Computed values

Crystal; Space group; Case; Functional; Remark; Surface formation energy [J/m2]
monoclinic Fe₁₃Si₂; C2/m; (100) face, film 11.3 angstroms in thickness; DFT (r2SCAN); doubtful; 2.38
rhombohedral ordered CdS₀.₆Te₀.₄; R3m; (112̄0) face, film 4.3 angstroms in thickness; DFT (PBEsol); -; 0.25
rhombohedral Bi₂S₃; R3̄c; (0001) face, film 6.2 angstroms in thickness; PBEsol+D3(BJ); doubtful: it includes the strain energy of another functional's geometry; 0.61
hexagonal VCaB₄; P6/mmm; (112̄0) face, film 4.5 angstroms in thickness; BEEF-vdW; doubtful: it includes the strain energy of another functional's geometry; 2.43
tetragonal Rh₃MnTi₄; P4/mmm; (110) face, film 8.4 angstroms in thickness; DFT (PBEsol); -; 2.35
NiPt; P3m1; (11-20) surface, 8.0 Å film; PET-OMat-S (machine-learned potential); -; 2.24
GdPdAl; P-62m; (10-10) surface, 6.2 Å film; PET-OMat-S (machine-learned potential); -; 1.05
orthorhombic Sc₃P₂; Pnma; (010) face, film 5.6 angstroms in thickness; SevenNet-0 (machine-learned potential); -; 1.33
tetragonal Cu₄Ag; P4/mmm; (101) face, film 10.6 angstroms in thickness; BEEF-vdW; doubtful: it includes the strain energy of another functional's geometry; 1.21
orthorhombic CoZr₄; Ibam; (010) face, film 18.9 angstroms in thickness; hybrid DFT (HSE06); doubtful: it includes the strain energy of another functional's geometry; 1.58
rhombohedral Al₂GaNi₄Y; R3̄m; (112̄0) face, film 6.0 angstroms in thickness; DFT (r2SCAN); -; 1.71
hexagonal Ga₃ZnY₃Ge₂; P6̄2m; (101̄0) face, film 12.2 angstroms in thickness; r²SCAN+SOC; doubtful: it includes the strain energy of another functional's geometry; 1.01
tetragonal Al₃PtRu₂; P4/mmm; (101) face, film 11.4 angstroms in thickness; DFT (r2SCAN); -; 2.57
tetragonal InBaP; P4/nmm; (100) face, film 11.3 angstroms in thickness; PET-OMAD-S (machine-learned potential); -; 0.54
tetragonal Cu₇Ag₃; P4/mmm; (110) face, film 4.0 angstroms in thickness; r²SCAN+rVV10; -; 1.61
trigonal CrMo₂VN₄; P3m1; (112̄0) face, film 5.5 angstroms in thickness; r²SCAN+rVV10; -; 3.08
orthorhombic NiHfGe; Pnma; (010) face, film 9.6 angstroms in thickness; DFT (PBEsol); -; 2.42
hexagonal HfPo; P6₃/mmc; (101̄0) face, film 6.4 angstroms in thickness; r²SCAN+SOC; doubtful: it includes the strain energy of another functional's geometry; -0.03
orthorhombic Al₄FeLa; Pmma; (001) face, film 6.9 angstroms in thickness; AM05; doubtful: it includes the strain energy of another functional's geometry; 1.34
tetragonal La₄Mg₅Ca; P4/mmm; (110) face, film 11.1 angstroms in thickness; HSE03; doubtful: it includes the strain energy of another functional's geometry; 0.77
cubic CuNi₄Se₈; F4̄3m; (001) face, film 9.9 angstroms in thickness; DFT (r2SCAN); -; 0.33
orthorhombic AgKF₃; Pnma; (001) face, film 12.0 angstroms in thickness; PET-MAD-S 1.6 (machine-learned potential); doubtful: the cells may differ in a second way, such as a distortion that only some of them made, so their differences needn't come from the stated change; 0.32
tetragonal Al₂Co₃Si; P4/mmm; (110) face, film 7.9 angstroms in thickness; DFT (LDA); doubtful: it includes the strain energy of another functional's geometry; 2.13
tetragonal ZnRuZr₂; P4/mmm; (110) face, film 9.2 angstroms in thickness; PET-MAD-S 1.6 (machine-learned potential); -; 1.72